Calculations on rhombohedral calcium yttrium bismuth oxide (Ca$_{2}$YBiO$_{6}$) (space group R3, #146) with DFT-r2SCAN yield a modulus of rigidity (G) of 62 GPa and an elastic modulus of 161 GPa. Calculations on orthorhombic molybdenum boride (Mo$_{5}$B$_{6}$) (space group Cmmm, #65) with DFT-r2SCAN yield a total magnetic moment per atom of 0.0 μ_B/atom. With DFT-r2SCAN, we obtain for the chalcopyrite CdSiAs$_{2}$(110) surface a VBM depth below vacuum of 5.4 eV. With DFT-r2SCAN, we obtain for Tm3RhO6 (space group R-3) an average volume per atom of 13 Å^3/atom. With AFQMC on cohesion (with the RPA's size correction), we obtain for rhombohedral Al$_{2}$CaAs$_{2}$O$_{7}$ (space group R32, #155) an auxiliary-field QMC cohesive energy E$_{coh}$ of 5.392 eV/atom and a relative correlation contribution to the cohesive energy of 37 %. With derived from VASP (r²SCAN) and from the RPA on formation and cohesion (on r²SCAN's orbitals), we obtain for orthorhombic Sc$_{3}$CS$_{2}$ (space group Immm, #71) an absolute difference between the RPA and DFT formation energies of 0.03 eV/atom. With r²SCAN+rVV10, we obtain for monoclinic Sc$_{6}$SbSe$_{5}$ (space group C2/m, #12) an average volume per atom of 21 Å^3/atom. Calculations on Y3Ni6Zn5 (space group Immm) (u: 0.1, j: 0.0, double counting: fixed, bands: r2scan, kelvin: 600) with r²SCAN+DMFT at 600 K with U = 0.1 eV, J = 0 eV and a fixed double counting, paramagnetic yield a paramagnetic DMFT band gap of 0.0 eV, a DMFT quasiparticle mass enhancement m*/m$_{b}$ of 1.00, a DMFT-calculated electronic heat capacity coefficient per f.u. of 18.3 mJ/(mol K²), a largest persistent on-site moment along one axis in the paramagnetic DMFT solution of 0.03 μ_B and a largest instantaneous local magnetic moment along one axis from DMFT of 0.933 μ_B.